Calculated properties

- K4Pb2P2BrCl (Immm): HSE06 (remark: doubtful: it includes the strain energy of another functional's geometry) energy relative to the composition-weighted average of K$_{2}$PbPCl and K$_{2}$PbPBr in their Cmmm forms -2.548 meV per atom